## C2H4N3S2Cl (P-1, No. 2)
r2SCAN+D4 results
magnetic moment: 0.00 μB/atom

## HfSe2 (P-3m1, No. 164)
GGA-PBE results
magnetic moment: 0.00 μB/atom

## Li2Mn3Te4 (I-42m, No. 121)
r2SCAN+rVV10 results
energy above competing phases: 24 meV/atom

## SrMgSi (Pnma)
r²SCAN results
calculated least direct gap: 0.27 eV

## RbKTe2 (P-62m)
r2SCAN+rVV10 results
calculated band gap: 0.67 eV

## Dy3O4I (Cmcm, No. 63)
GGA-PBE results
volume: 18.1 Å³/atom

## Cu7Sn3S10 (C2, No. 5)
GGA-PBE results
volume: 20.2 Å³/atom

## RhIrO4 (Cmm2, No. 35)
r²SCAN results
formation energy: -0.98 eV/atom

## LiRh2B2 (Fddd)
GGA-PBE results
magnetic moment: 0.00 μB/atom

## Cu (Fm-3m, No. 225)
GGA-PBE results
magnetic moment: 0.00 μB/atom

## SmHg2Ga2 (I4/mmm, No. 139)
GGA-PBEsol results
remark: 4f moments left out
magnetic moment: 0.00 μB/atom

## MgS (Pm-3n)
r2SCANh results
magnetic moment: 0.00 μB/atom

## AuIn3Sb2Te2 (P-4m2, No. 115)
HSE results
calculated band gap: 0.00 eV

## AgTaB2O6 (Pmn21, No. 31)
r²SCAN results
volume: 13.4 Å³/atom

## ordered ZnSe0.25S0.75 (P-43m, No. 215)
HSE results
calculated least direct gap: 2.96 eV
density: 4.37 g/cm³
energy above competing phases: 8 meV/atom

## KBa2InS4 (Ama2, No. 40)
r²SCAN results
volume: 27.8 Å³/atom